Simulation summary

Sc2CaSe4 (Fd-3m) by r²SCAN, without spin-orbit coupling, at 300 K => density-of-states mass of the electrons 1.10 mₑ, density-of-states mass of the holes 6.26 mₑ
ZrMgI6 (P-31c) by r²SCAN+rVV10 => density-of-states mass of the electrons 6.08 mₑ, density-of-states mass of the holes 2.24 mₑ, electrons' least distance to the next band, among the states near their edge 0.00 eV, electron mass in the lightest direction 1.64 mₑ, electron mass in the heaviest direction 9.91 mₑ, distance from the electrons' edge to the other spin's 0.00 eV
ZnBa2TeO6 (C2/m) by r²SCAN, without spin-orbit coupling, at 300 K => density-of-states mass of the electrons 0.41 mₑ, density-of-states mass of the holes 6.31 mₑ
InScSe3 (Cmc21) by r²SCAN+rVV10 => density-of-states mass of the electrons 2.21 mₑ, density-of-states mass of the holes 1.26 mₑ, electrons' least distance to the next band, among the states near their edge 0.00 eV, electron mass in the lightest direction 0.25 mₑ, distance from the electrons' edge to the other spin's 0.00 eV, electrons' distance to the next band at their edge 0.00 eV
RbCaF3 (Pm-3m) by r2SCAN => density-of-states mass of the electrons 0.51 mₑ, density-of-states mass of the holes 17.36 mₑ, electrons' least distance to the next band, among the states near their edge 2.17 eV, electron mass in the lightest direction 0.52 mₑ, electron mass in the heaviest direction 0.52 mₑ, distance from the electrons' edge to the other spin's 0.00 eV
Ga5Sc3O12 (Ia-3d) by r2SCAN => density-of-states mass of the electrons 0.77 mₑ, density-of-states mass of the holes 8.25 mₑ, electrons' least distance to the next band, among the states near their edge 0.16 eV, electron mass in the lightest direction 0.89 mₑ, electron mass in the heaviest direction 0.89 mₑ, distance from the electrons' edge to the other spin's 0.00 eV
tin dioxide (P-3m1) by r²SCAN+rVV10 => density-of-states mass of the electrons 0.30 mₑ, density-of-states mass of the holes 12.80 mₑ, electrons' least distance to the next band, among the states near their edge 4.04 eV, electron mass in the lightest direction 0.27 mₑ, electron mass in the heaviest direction 0.39 mₑ, distance from the electrons' edge to the other spin's 0.00 eV; vs observed: SnO2 (P42/mnm): electron mass 0.3 m_e (density-of-states)
chalcopyrite SnMgAs2 by r²SCAN, without spin-orbit coupling, at 300 K => density-of-states mass of the electrons 0.10 mₑ, density-of-states mass of the holes 0.66 mₑ
K2PdC2 (P-3m1) by a calculation of effective masses (r²SCAN on HSE06's structure, without spin-orbit coupling) => density-of-states mass of the electrons 1.04 mₑ, density-of-states mass of the holes 9.90 mₑ, mean hole mass 0.83 mₑ, electrons' least distance to the next band, among the states near their edge 1.21 eV, electron mass in the lightest direction 0.23 mₑ, electron mass in the heaviest direction 0.75 mₑ
TlBr2 (Pnna) by a calculation of effective masses (r²SCAN on HSE06's structure, without spin-orbit coupling) => density-of-states mass of the electrons 1.04 mₑ, density-of-states mass of the holes 9.33 mₑ, mean hole mass 8.19 mₑ, electrons' least distance to the next band, among the states near their edge 0.05 eV, electron mass in the lightest direction 0.75 mₑ, electron mass in the heaviest direction 1.49 mₑ
Pr2Sn2O7 (Fd-3m) by r2SCAN => density-of-states mass of the electrons 0.34 mₑ, density-of-states mass of the holes 4.48 mₑ, electrons' least distance to the next band, among the states near their edge 1.54 eV, electron mass in the lightest direction 0.35 mₑ, electron mass in the heaviest direction 0.35 mₑ, distance from the electrons' edge to the other spin's 0.00 eV
CaPb3Te4 (R-3m) by r²SCAN+rVV10, without spin-orbit coupling, at 300 K => density-of-states mass of the electrons 0.30 mₑ, density-of-states mass of the holes 0.22 mₑ
CaGe4O9 (C2) by r2SCAN => density-of-states mass of the electrons 0.37 mₑ, density-of-states mass of the holes 18.53 mₑ, electrons' least distance to the next band, among the states near their edge 2.75 eV, electron mass in the lightest direction 0.34 mₑ, electron mass in the heaviest direction 0.40 mₑ, distance from the electrons' edge to the other spin's 0.00 eV
InLa3Te6 (P21212) by r²SCAN+rVV10 => density-of-states mass of the electrons 0.77 mₑ, density-of-states mass of the holes 1.55 mₑ, electrons' least distance to the next band, among the states near their edge 0.00 eV, electron mass in the lightest direction 0.28 mₑ, electron mass in the heaviest direction 2.60 mₑ, distance from the electrons' edge to the other spin's 0.00 eV
ordered Ba0.5Ca0.5TiO3 (Amm2) by r²SCAN, without spin-orbit coupling, at 300 K => density-of-states mass of the electrons 1.85 mₑ, density-of-states mass of the holes 3.29 mₑ
NaCs2SbCl6 double perovskite by r²SCAN+rVV10 => density-of-states mass of the electrons 1.63 mₑ, density-of-states mass of the holes 8.38 mₑ, electrons' least distance to the next band, among the states near their edge 0.71 eV, electron mass in the lightest direction 0.63 mₑ, electron mass in the heaviest direction 0.63 mₑ, distance from the electrons' edge to the other spin's 0.00 eV
Hg2MgTe3 (Cc) by r²SCAN+rVV10 => density-of-states mass of the electrons 0.07 mₑ, density-of-states mass of the holes 1.43 mₑ, electrons' least distance to the next band, among the states near their edge 0.85 eV, electron mass in the lightest direction 0.08 mₑ, electron mass in the heaviest direction 0.08 mₑ, distance from the electrons' edge to the other spin's 0.00 eV
γ-In2Se3 (P61) by r²SCAN+rVV10 => density-of-states mass of the electrons 0.15 mₑ, density-of-states mass of the holes 2.11 mₑ, electrons' least distance to the next band, among the states near their edge 0.51 eV, electron mass in the lightest direction 0.15 mₑ, electron mass in the heaviest direction 0.18 mₑ, distance from the electrons' edge to the other spin's 0.00 eV; vs observed: In2Se3 (phase not stated): electron mass 0.24 m_e
ordered Mg0.25Hg0.75S (P-43m) by r²SCAN+rVV10 => density-of-states mass of the electrons 0.11 mₑ, density-of-states mass of the holes 2.79 mₑ, electrons' least distance to the next band, among the states near their edge 2.47 eV, electron mass in the lightest direction 0.12 mₑ, electron mass in the heaviest direction 0.12 mₑ, distance from the electrons' edge to the other spin's 0.00 eV
Al4SiC4 (P63mc) by a calculation of effective masses (r²SCAN on HSE06's structure, without spin-orbit coupling) => density-of-states mass of the electrons 0.77 mₑ, density-of-states mass of the holes 5.26 mₑ, mean hole mass 2.43 mₑ, electrons' least distance to the next band, among the states near their edge 0.09 eV, electron mass in the lightest direction 0.30 mₑ, electron mass in the heaviest direction 0.50 mₑ
orthorhombic perovskite strontium stannate (Pnma) by r2SCAN => density-of-states mass of the electrons 0.36 mₑ, density-of-states mass of the holes 3.76 mₑ, electrons' least distance to the next band, among the states near their edge 2.88 eV, electron mass in the lightest direction 0.33 mₑ, electron mass in the heaviest direction 0.40 mₑ, distance from the electrons' edge to the other spin's 0.00 eV